DFT results

Calculations on KCdBi [P4/nmm, No. 129] with r2SCAN+rVV10 yield a bulk modulus of 24 GPa.
With r2SCAN+rVV10, we obtain for Tl2O [P63mc] a bulk modulus of 29 GPa.
With r2SCAN meta-GGA, we obtain for Cr₄FeBe₇ [P-3m1, No. 164] a bulk modulus of 112 GPa.
Calculations on LuRh [Pm-3m, No. 221] with GGA-PBE yield a bulk modulus of 123 GPa.
Calculations on LiRhS₂ [R-3m, No. 166] with r2SCAN meta-GGA yield a bulk modulus of 74 GPa.
With r2SCAN meta-GGA, we obtain for Hf₃Os₂Pt₇ [P4/mmm, No. 123] a bulk modulus of 262 GPa.
With r2SCAN meta-GGA, we obtain for GdCr₂Si₂C [P4/mmm, No. 123] a bulk modulus of 152 GPa.
With r2SCAN meta-GGA, we obtain for Hf₂GeO₆ [C2/c, No. 15] a bulk modulus of 214 GPa.